DFT results

| Crystal | Symmetry | Case | Functional | Remark | Result |
|---|---|---|---|---|---|
| bare β-Si3N4(0001) | - | Cl atom (in Cl3Si; bonded to Si, and to Si of the surface) of reacted SiCl4 (split into Cl3Si (on N and Si) and Cl (on Si)), coverage 0.67 per nm² | r2SCAN ΔSCF on r2SCAN+rVV10 geometries | not checked against measurements; the surface is metastable, as it has a lower form; other products may be lower | Cl 2p3/2 binding energy shift relative to Cl bonded to Si in gas-phase SiCl4 -0.05 eV; initial-state Cl 2p3/2 chemical shift referenced to Si-bonded Cl in the free SiCl4 molecule 1.57 eV; core-hole screening part of the Cl 2p3/2 CLS relative to Cl bonded to Si in an isolated SiCl4 molecule -1.62 eV |
| In6Au4Rb | P-6m2 | r²SCAN geometry | PBEsol + Boltzmann transport with a constant relaxation time | the same calculation in r2SCAN missed its lab check on Hall coefficients for a constant mean free path | ordinary Hall coefficient for B ∥ a and ω_cτ ≪ 1 at 295 K (R_H < 0 for electrons) 0.953 ×10⁻¹⁰ m³/C; initial slope dρ_H/dB of the ordinary Hall resistivity at 295 K for B ∥ c (negative if electron-like) 6.40 ×10⁻¹⁰ m³/C; direction-averaged initial slope dρ_H/dB of the ordinary Hall resistivity at 295 K (negative if electron-like) 2.77 ×10⁻¹⁰ m³/C |
| silanol-terminated SiO2 (α-cristobalite, (101) face) with 4.9 single ≡Si–OH sites per nm² | - | O atom (in C6H19GaHfN3O2; bonded to H and Ga; accepting an H bond from O) of the adsorbed product of the step Ga-O-H* + Hf(NMe2)4 → Ga-O-Hf(NMe2)3* + HNMe2 (earlier: GaMe3 binds at O-H and loses Me as CH4, then H2O replaces the grafted group's Me with OH, releasing CH4 (twice)), at a coverage of 0.61/nm² | PBEsol ΔSCF on r2SCAN+rVV10 geometries | not checked against measurements; the product may have lower forms | ΔE_B(O 1s) relative to O bound to 2 H in H2O(g) -1.93 eV |
| gas-phase dissociative ionization e⁻ + Ta(NtBu)H2 → TaH2⁺ + NtBu + 2 e⁻ | - | - | ωB97M-V//ωB97X-D3(BJ) | not checked against measurements | thermodynamic threshold energy at 0 K 13.65 eV |
| a free-standing (101) film of 4 cation layers cut from polar orthorhombic (Pca21) ZrO2 | - | polar axis c, with 3 H2O taken up on each face and 1 × (H⁺ taken off on the positive face and H⁺ added on the negative face) per 37 Å² cell | LDA on r2SCAN+rVV10 geometries | not checked against measurements | surface energy (mean of both faces, relative to the crystal and free H2O at 0 K) -0.4 J/m^2; energy above the monoclinic bulk (space group P21/c), with H2O referenced to the free molecule at 0 K -216.1 meV per cation; energy of the parent bulk crystal relative to the bulk monoclinic (P21/c) phase 40.1 meV per cation; E_ads(H2O) per cell vs. the bare slab (negative = favourable) -10.524 eV |
| zinc-blende InP | F-43m | Sn on P's site | r2SCAN+rVV10 | - | tin Bader net charge at a total defect charge of -1 -0.35 e |
| amorphous SiO_x (x = 1.75) in a supercell of composition Si40O70 | - | reaction Si-O + NH3 → Si-NH2 + H-O of one molecule with one Si-O bond, at one Si–O bond taken as typical, 1.63 Å long and at 147° to the leaving atom's other bond, attacked Si coordinated to 3 O and 1 Si, leaving O to 2 Si | PBE0-D3(BJ) on r2SCAN+rVV10 geometries | barely checked against measurements; the glass is a bond-switching model; other bonds change too; probably about 0.2 eV too low, to judge by coupled cluster on molecules; includes the molecule's move from another atom, where it may react more easily; the attacked bond doesn't fully break | E_a (from the molecule's lowest state next to the bond) 2.03 eV |
| F on O's site in amorphous In-Ga oxide (In:Ga = 2:1) | - | at an O site originally bonded to Ga at 1.87 Å, Ga at 1.89 Å, In at 2.41 Å, In at 2.47 Å | r2SCAN | a learned potential made the glass; not checked against measurements; one site in one model | ΔE_rxn of O vacancy filling (½F2 reference, charge 0 → +1, E_F = E_C, negative when favored) -4.59 eV; ΔE_rxn of O vacancy filling (½F2 reference, charge +2 → +1, E_F = E_C, negative when favored) -3.69 eV |
| cyclo[CH(SiH)CHCHCHCH] adsorbed on Si-terminated C49-TiSi2(021) (axes a < c < b) | - | - | rev-vdW-DF2 | - | shortest Si(adsorbate)–Si(surface) bond length 2.36 Å; nearest-neighbour Si_ads–Ti_surf distance 2.81 Å; nearest-neighbour C_ads–Si_surf distance 1.98 Å; Si-H bond length of the adsorbed species 1.50 Å; Si-C bond length of the adsorbed species 1.92 Å; longest carbon-carbon bond length in the adsorbate 1.56 Å |
| SiO2/Si(110) | - | Si dangling bond (backed by three Si, a centre of the Pb family) near the interface, 0.9 Å deep in Si, measured from interface 2 | r2SCAN | one site in one model; one charge is only metastable; the same calculation in HSE06 failed its lab check | (+1/0) charge transition level above the Si VBM -0.07 eV; (0/-1) charge transition level above the Si VBM 0.88 eV |
| H-terminated Ru(0001) with one H atom in every fcc hollow | - | reaction aniline → C6H6N* + H* (by C-H scission), A = 1.01 nm², P = 10 Pa | transition-state theory on r2SCAN+rVV10 | this method missed its lab check on sticking probabilities; assumes that the H is carried off; with estimated vibrations | lg(r_net / s⁻¹) per site, competing pathways excluded, T = 150 °C -15.9; lg(r_net / s⁻¹) per site, competing pathways excluded, T = 250 °C -12.9; lg(r_net / s⁻¹) per site, competing pathways excluded, T = 350 °C -10.8; lg(r_net / s⁻¹) per site, competing pathways excluded, T = 450 °C -9.3 |
| Cu (111), bare | - | reaction HfCp(NMe2)3 → C11H22HfN3* + H* (by C-H scission; HfCp(NMe2)3 = (cyclopentadienyl)tris(dimethylamido)hafnium) at a full inhibitor layer of benzenethiol (bound by PhSH → C6H5S* + ½ H2; 5.4 per nm²), A = 1.48 nm², P = 10 Pa | transition-state theory on optB88-vdW//r2SCAN+rVV10 | not checked against measurements; a surface atom is drawn up, over an unknown barrier; from a constrained structure, not a true saddle; its electronic state is in doubt; with estimated vibrations | base-10 logarithm of the unimolecular rate constant from the adsorbed state in s⁻¹ at 250 °C -18.8 |